First-principles data

[PBE+D3] Ge3N4 (space group P31c) (remark: doubtful: it includes the strain energy of another functional's geometry): formation energy = -0.07 eV/atom; vs lab value: Ge3N4 (phase not stated): formation enthalpy -65.3 kJ/mol (298 K)
[LDA] Mn3SnAs (space group R-3m, #166) (remark: not the ground state; doubtful: it includes the strain energy of another functional's geometry): formation energy = 0.55 eV/atom
[PW91] Al7P3Sb4 (space group R3m, #160): formation energy = -0.33 eV/atom
[LDA] ordered Mg0.75Cd0.125Zn0.125Se (space group C2/m, #12): formation energy = -1.00 eV/atom
[PBE] KBiHf2O6 (space group Amm2, #38): formation energy = -2.71 eV/atom
[r2SCAN] SrTiO3 (space group P6_3/mmc, #194): formation energy = -3.41 eV/atom; vs lab value: SrTiO3 (cubic, Pm-3m): formation enthalpy -1684 kJ/mol
[PBE+D3(BJ)] SnCdO2 (space group P4mm, #99): formation energy = -1.01 eV/atom
[PBE] ordered Zn2Ge0.5Si0.5O4 (space group I-4, #82) (remark: doubtful: it includes the strain energy of another functional's geometry): formation energy = -1.72 eV/atom
[PBE] LiY3Pd2Zn2 (space group R-3m): formation energy = -0.33 eV/atom
[SevenNet-0 (machine-learned potential)] ordered PbTi0.5Hf0.5O3 (space group Pmm2, #25): formation energy = -2.47 eV/atom
[rSCAN] Zn2HfPbO6 (space group R3, #146) (remark: doubtful: it includes the strain energy of another functional's geometry): formation energy = -2.12 eV/atom
[PBEsol] Zn2AsH (space group P4/mmm): formation energy = 0.15 eV/atom
[PBE] Cd6S2SeTe3 (space group Cm, #8) (remark: doubtful: it includes the strain energy of another functional's geometry): formation energy = -0.50 eV/atom
[MACE-MPA-0+D3(BJ) (machine-learned potential)] LiAgCl2 (space group P4/mmm, #123): formation energy = -1.26 eV/atom
[PBEsol] ordered LiCaAs0.5Sb0.5 (space group P4mm, #99): formation energy = -0.72 eV/atom
[MACE-MPA-0 (machine-learned potential)] ZrSnH4 (space group R-3m, #166): formation energy = -0.15 eV/atom
[LDA] SnGeTe2 (space group Fd-3m): formation energy = -0.18 eV/atom
[LDA] Ba2ZrSnO6 (space group P4/mmm, #123) (remark: doubtful: it includes the strain energy of another functional's geometry): formation energy = -3.13 eV/atom
[PET-OMAD-S (machine-learned potential)] Sn3Ge3N8 (space group R3): formation energy = 0.09 eV/atom
[PET-OMat-S (machine-learned potential)] ZnTiBr6 (space group R-3, #148): formation energy = -1.09 eV/atom
[PBE+U] Gd2Fe5B2C2 (space group C2/m, #12): formation energy = -0.19 eV/atom
[r2SCAN] FeO (space group Fm-3m, #225): formation energy = -1.27 eV/atom; vs lab value: formation enthalpy -272 kJ/mol (wüstite, 298.15 K, actual composition about Fe0.95O)
[r2SCAN] ordered Ba0.5Sr0.5HfO3 (space group P4/mmm, #123): formation energy = -3.74 eV/atom
[PBE+U] Cs2K4Co2O5 (space group P4_2/mnm, #136): formation energy = -1.44 eV/atom
[PBEsol] Fe12Pt3Pd (space group I4/mmm, #139): formation energy = 0.00 eV/atom
[PBEsol] H2CdTiO4 (space group Pm, #6): formation energy = -1.87 eV/atom
[PBE+U] LiMgCrF6 (space group P321, #150): formation energy = -3.37 eV/atom
[PBEsol] cotunnite-type BaH2: formation energy = -0.53 eV/atom; vs lab value: formation enthalpy -40.9 kcal/mol (distorted PbCl2 type)
[PBE] SrMg2FeH8 (space group P-3m1, #164): formation energy = -0.38 eV/atom
[PET-MAD-S 1.6 (machine-learned potential)] SnPb9Si6 (space group P3m1, #156): formation energy = 0.40 eV/atom
[PET-OMat-S (machine-learned potential)] TiSn3S4Te4 (space group R3m): formation energy = -0.41 eV/atom
[SevenNet-0 (machine-learned potential)] ZrGeO4 (space group P-4m2): formation energy = -2.25 eV/atom